DFT results

With ωB97X-D3(BJ), we obtain for the gas-phase conversion of IrCl3 to Ir(NH2NH)Cl2 via protonolysis by N2H4 with release of HCl an Ir–N internuclear separation for the new bond in the first-listed product of 1.97 angstrom, an Ir–N Mayer bond order in the first product (new bond) of 1.53, a Hirshfeld stockholder charge on the first product's iridium atom of 0.21 e, a r_H–Cl (new bond in product 2) of 1.28 angstrom and a MBO(H–Cl) for the new bond in the second product of 0.99.